With r²SCAN, we obtain for the KHg2 (103) surface (Imma) a work function of 2.89 eV. Calculations on the Ti2Mo2N3 (100) surface (I4/mmm) with r²SCAN yield a work function of 3.30 eV. With r²SCAN, we obtain for the FeCr2Te4 (100) surface (C2/m) a work function of 5.30 eV. With r²SCAN, we obtain for the Hf2Ni (100) surface (Fd-3m) (spin polarisation off) a work function of 3.70 eV. With r²SCAN, we obtain for the (114) surface of ScRh2In (I4/mmm) a work function of 4.30 eV. With r²SCAN, we obtain for the CoBe2Si3 (100) surface (I4cm) (spin polarisation off) a work function of 4.94 eV. With r²SCAN, we obtain for the MnPtO4 (10-1) surface (P2/m) a work function of 6.92 eV. With r²SCAN, we obtain for the TiNb (010) surface (Cmmm) a work function of 3.99 eV.